First-principles data

crystal  symmetry  case  method  result
PtBi2  P-3m1  -  LAK  electronic density of states near the Fermi level (within about 0.2 eV) 0.544 states/eV per atom; average Fermi velocity 7.709 10⁵ m/s; energy per atom referenced to the P31m structure -29.04 meV atom⁻¹
epsilon-Cu3Sn  Pmmn  (001)-plane biaxial strain: +2.4%  LDA  electronic density of states near the Fermi level (within about 0.2 eV) 0.242 states/eV per atom; strain-induced change in total energy 7.539 meV atom⁻¹; mean in-plane stress σ_∥ (positive = tensile) 3.540 GPa
SnReSe4  P2/m  at 0.5 GPa  rev-vdW-DF2  electronic density of states near the Fermi level (within about 0.2 eV) 0.651 states/eV per atom; largest single-site spin moment (m_max) 0.000 μB
Hg2AsF  P-6m2  +1.5% biaxial strain in the (0001) plane, other dimensions held  PBE  electronic density of states near the Fermi level (within about 0.2 eV) 0.296 states/eV per atom; average Fermi velocity 5.671 10⁵ m/s; mean in-plane stress σ_∥ (positive = tensile) 1.454 GPa